Computed values

Within r2SCAN+rVV10, orthorhombic TiNiSi is found to have a net spin moment of 0.00 Bohr magnetons per atom.

Ce4N4Te3 (Amm2) was studied in r²SCAN, where its average volume per atom equals 21.6 Å³/atom.

Na3AlP2 (Ibam) was studied in DD-r2SCANH, where its excess of the smallest direct bandgap over the fundamental bandgap at the DD-r2SCANH level equals 0.26 eV.

LiZnGa (P63/mmc) was studied in r²SCAN, where its average volume per atom equals 15.5 Å³/atom.

CsBiSbF7 (P1) was studied in HSE, where its calculated electronic band gap equals 5.40 eV.

LiBO2 (Pca21) was studied in r²SCAN (remark: with a line 97% as strong at 829 cm⁻¹), where its strongest IR peak position (770–1250 cm⁻¹) equals 866 1/cm.

Within r2SCAN+rVV10, YSn4O(PO4)3 (P63) is found to have a net spin moment of 0.00 Bohr magnetons per atom.

Within r²SCAN, SrZnO2 (Pnma) is found to have a theoretical density of 5.59 g/cm^3, a decomposition energy ΔEd (compound minus competing phases) of -16 meV atom⁻¹ and a crystal binding energy relative to isolated atoms of 4.56 eV atom⁻¹.

half-Heusler MgPtSb was studied in r²SCAN, where its ratio of the second-largest to the largest principal plasma energy equals 1 and its color coordinate difference a* − b* equals 40.

Within r2SCAN+D4, LiLuCl4 (P2/c) is found to have an E_f of -2.44 eV atom⁻¹.

2H-CuScO2 (P63/mmc) was studied in r²SCAN, where its clamped-ion permittivity ε∞ computed with the r2SCAN functional equals 5.50.

K2Pb2Se3 (I213) was studied in r²SCAN, where its theoretical density equals 5.57 g/cm^3 and its crystal binding energy relative to isolated atoms equals 3.06 eV atom⁻¹.

Within r²SCAN, wurtzite MnO (P63mc) is found to have a net spin moment of 0.00 Bohr magnetons per atom.

Within a learned potential, which relaxed it where DFT didn't, RuPdBeAl (F-43m) is found to have a MLIP equilibrium volume V0 of 12.11 Å³/atom, an E_form (relaxed and evaluated with an ML potential) of -0.626 eV atom⁻¹ and an energy above the convex hull after relaxation with a machine-learned potential alone of 75 meV atom⁻¹.

Co3Ge2Si (P6/mmm) was studied in r2SCAN+rVV10, from the Fermi surface, where its average plasma frequency ωp equals 5.19 eV.

Ac2MgO4 (I4/mmm) was studied in HSE, where its net spin moment equals 0.00 Bohr magnetons per atom.

Within r²SCAN, CsKLiGaF6 (F-43m) (remark: without LO-TO splitting) is found to have a maximum zone-center phonon frequency (no LO-TO splitting) of 493 1/cm.

Within r2SCAN's bands fitted to HSE06's (with spin-orbit coupling), Li2MgH4 (P4122) is found to have a bandgap of the input band structure (HSE06 with spin-orbit coupling, negative if the bands overlap) of 4.63 eV.

Nb2CdC (R-3m) was studied in r2SCAN+rVV10, where its theoretical density equals 8.26 g/cm^3, its decomposition energy ΔEd (compound minus competing phases) equals 53 meV atom⁻¹, its crystal binding energy relative to isolated atoms equals 6.05 eV atom⁻¹ and its total DOS at the Fermi energy equals 0.47 per eV per atom.

Within GGA-PBEsol, Ca3La(BO3)3 (Ama2) is found to have an E_f of -3.01 eV atom⁻¹.

InHfS2 (R-3m) was studied in r²SCAN, where its E_f equals -1.27 eV atom⁻¹.

CaCdCl4 (R-3m) was studied in r2SCAN+rVV10, where its theoretical density equals 3.13 g/cm^3, its decomposition energy ΔEd (compound minus competing phases) equals 26 meV atom⁻¹ and its crystal binding energy relative to isolated atoms equals 3.56 eV atom⁻¹.

BN9 (R3) was studied in r2SCAN+D4, where its static dielectric constant equals 2.7.

TlTi2SbS4 (R-3m) was studied in r²SCAN, where its average volume per atom equals 21.9 Å³/atom.

Within r2SCAN, of the electrons alone, at long wavelengths, WOBr3 (C2/m) is found to have a n of 2.382 and a birefringence δ of 0.697.

Sr2Zn3 (Immm) (wavelength: 555, thickness: 10) was studied in PBEsol, for the best-conducting or the mean polarisation (remark: above a zero of ε1 at 2.66 eV that is too damped to count), where its lowest plasmon energy for the electric field along the most conductive direction or averaged over directions equals 9.81 eV.

Within r2SCAN+rVV10, ScCBr (C2/m) is found to have an average volume per atom of 18.5 Å³/atom.

RbHgScTe3 (Cmcm) was studied in r²SCAN, where its average volume per atom equals 34.3 Å³/atom.

Na4Zr2Ge3O12 (R-3c) was studied in r²SCAN, where its calculated smallest valence-to-conduction band separation at the same k-point equals 4.51 eV.

Within r²SCAN, La2ReO5 (I4/m) is found to have a r2SCAN coherence fraction κC/(κP + κC) at 300 K of 7 %, a r2SCAN Boltzmann-transport lattice thermal conductivity anisotropy (highest/lowest direction) at 300 K of 1.02, a r2SCAN BTE phonon thermal conductivity κph in the direction of poorest heat conduction at 300 K of 6.07 W/m-K, a mode-averaged phonon linewidth normalized by frequency at 300 K with the r2SCAN meta-GGA of 2.7 %, a lattice contribution to the thermal conductivity at 300 K, maximized over direction (Boltzmann equation, r2SCAN functional) of 6.21 W/m-K and a Λ50 at 300 K (phonon BTE, r2SCAN) of 76.0 nm.

Within r2SCAN+rVV10, Cs3PdF5 (Pnma) is found to have an E_f of -2.51 eV atom⁻¹.

ThOS (P4/nmm) was studied in r²SCAN, where its theoretical density equals 8.68 g/cm^3, its decomposition energy ΔEd (compound minus competing phases) equals -103 meV atom⁻¹ and its crystal binding energy relative to isolated atoms equals 7.25 eV atom⁻¹. In experiments on ThOS (P4/nmm), the density is 8.78 g/cm³ (PbFCl type, X-ray density).